DFT results

compound  space group  case  method  remark  result
MgO  Fm-3m  C on O's site, charge +1, spin 3/2, about Oh symmetry  DFT-HSE06  such values missed their lab check; not corrected for spin contamination; values under 150 MHz may be the supercell's  spin-spin contribution to the zero-field splitting D -1 MHz; magnitude of the transverse zero-field splitting from dipolar spin-spin coupling alone 0.00 MHz
InGaZnO4 (amorphous, low density, 5.53 g/cm³)  -  Ga atom (neighbours O at 1.84, 1.85, 1.85 and 1.86 Å; nearest metal Zn at 3.11 Å; 4.58 Å from the defect) at an O vacancy (charge +1; the missing O was bonded to 2 In, 1 Ga and 1 Zn; nearest metals Ga at 1.7 Å, Zn at 2.0 Å, In at 2.5 Å, In at 2.9 Å and Ga at 3.2 Å)  HSE06 on r2SCAN geometries  a learned potential made the glass; this form is never the stable one in HSE06  s-like net spin within the atom's PAW radius 0.006 electrons; p-orbital spin population in the atom's PAW sphere 0.007 electrons; atomic d spin population ρd within the PAW radius 0.001 electrons
wurtzite AlN  P63mc  P on Al's site, charge -1, spin 1/2, about Cs symmetry, nucleus: Al with 4 N at 1.82 to 1.91 Å, 3.5 Å from the atom with the most spin, mean of 2 alike  PBEsol on HSE06 geometries  this charge is never the stable one  ²⁷Al CQ -6.38 MHz; spin density integrated over the atom's Voronoi cell 0.004 electrons
h-BN monolayer, free-standing, with a 21.8° tilt grain boundary of 5- and 7-membered rings with like-atom N-N bonds, and one Pt atom  -  -  RPBE on r2SCAN+rVV10 geometries  not checked against measurements  Eb(top→bottom) through the sheet, referenced to the landing site 2.34 eV; penetration barrier from below, relative to the landing site 2.34 eV
thermal ALD of NiSi on Ni/Si-terminated NiSi(111) from NiCp2, then Si2Cl6, then H2  -  doses: 10 Pa for 2 s then 100 Pa for 10 s then 100 Pa for 10 s, with 5 s purges  a mean-field microkinetic model on rev-vdW-DF2 (worse than guessing on published processes)  this model missed its lab check; the model has no sink for the precursor's carbon, so any that stays limits growth; no growth of NiSi; that may be false, as this functional puts deposition too far uphill  net number of Ni atoms deposited per unit area per cycle at 100 °C 0.00 atoms/nm²; net number of Si atoms deposited per unit area per cycle at 100 °C 0.00 atoms/nm²
reactant complex of the gas-phase reaction Ru(EtCp)(dmpd) + Si(OH)4 → Ru(OSi(OH)3)(dmpd) + EtCpH  -  singlet; second reactant: a molecular model of a silanol, in a model with no Si-H; surface modeled: silica; EtCpH: 1-ethylcyclopentadiene, dmpd: 2,4-dimethylpentadienyl  ωB97X-D3(BJ)  -  H–C distance (bond formed in the reaction) 2.63 angstrom; bond order (Mayer) of the H–C bond formed on going from reactants to products 0.00
romarchite (SnO)  -  substitutional S on the O site  DFT-HSE06  -  distance between S and its nearest neighbor Sn in the 0 charge state 2.49 angstrom; magnitude of the S displacement from its lattice site for defect charge 0 0.41 angstrom
aqueous conversion of [VOF3(H2O)]⁻ (distorted trigonal bipyramidal, doublet) to [VOF3(H2O)2]⁻ (octahedral, doublet)  -  liquid water as the balancing species  PBE0-D3(BJ)/SMD//B3LYP-D4 with no outer waters  not checked against measurements  standard Gibbs energy difference (products − reactants) at 25 °C 17.9 kJ mol⁻¹
RuO3(OH)* → RuO4* + H* on the Al-terminated RuAl(100) surface  -  -  rev-vdW-DF2  this method missed its lab check  activation energy from the adsorbed reactant 1.39 eV
electron-induced heterolytic dissociation InH2(OH2) → InH2⁻ + H2O⁺ in the gas phase  -  -  B2GP-PLYP-D3(BJ)//ωB97X-D3(BJ)  not checked against measurements  Eth (thermochemical, 0 K) 11.49 eV
ruthenium solute at the Σ3[1-10](112) symmetrical tilt grain boundary in body-centered cubic molybdenum  -  1 solute atom per 0.73 nm²  DFT-r2SCAN  only its sign was checked against measurements  Rice-Wang strengthening energy per solute atom (positive = strengthening, negative = embrittling), solute in its most stable site on either fracture surface -0.31 eV; change in work of separation per area, solute in the most favourable surface site on either side of the fracture -0.07 J m⁻²
wurtzite AlN with substitutional Zn on 12.5% of cations, charge-compensated by N vacancies on 4.17% of the N sublattice  -  σ = 0, monodomain, single SQS configuration, Al42Zn6N46  DFT-PBEsol  not checked against measurements  elastic stiffness coefficient c11 (Voigt notation) 321 GPa; elastic stiffness coefficient c12 (Voigt notation) 122 GPa; elastic stiffness coefficient c13 (Voigt notation) 99 GPa; elastic stiffness coefficient c33 (Voigt notation) 308 GPa; elastic stiffness coefficient c44 (Voigt notation) 92 GPa